First-principles data

Crystal; Symmetry; Case; Theory; Remark; Result
MoP; P-6m2; Pt on P's site; r²SCAN; not checked against measurements; solution energy (against bulk Pt and bulk P) 3.11 eV
orthorhombic hafnium oxide; Pca2₁; vacancy-Ti pair (VO–TiHf), charge -2, spin 1, on the O site with 4 Hf at a mean 2.18 Å, about C1 symmetry, nucleus: O with 3 Hf at 2.02 to 2.15 Å, 3.5 Å from the atom with the most spin; HSE; the electron may be partly the host's own; "principal ¹⁷O hyperfine value (smallest in size) -2.03 MHz; principal ¹⁷O hyperfine value (middle in size) -2.13 MHz; principal ¹⁷O hyperfine value (largest in size) -4.74 MHz; core-polarization part of the isotropic ¹⁷O hyperfine coupling 0.56 MHz"
hexagonal tungsten carbide; P-6m2; Be on the W site (BeW), rich limits from the elemental reference phases or the onset of spontaneous vacancy formation, neglecting secondary compound phases; RPBE on r²SCAN geometries; "not checked against measurements; may not be converged with the cell's size"; "solution energy (W-rich, Be from bulk Be) 4.36 eV; solution energy (C-rich, Be from bulk Be) 3.96 eV"
dissociation of adsorbed N₂O into adsorbed N₂ and O on Rh(111) at an EtCp precoverage of 1.9 nm⁻²; -; slab cell with a surface area of 1.57 nm²; RPBE//rev-vdW-DF2; "no saddle was found on the path; the reactant is unbound in this method, so this means little; the top lies below the separated reactants or products"; energy of the proposed path's top above the adsorbed reactant -0.01 eV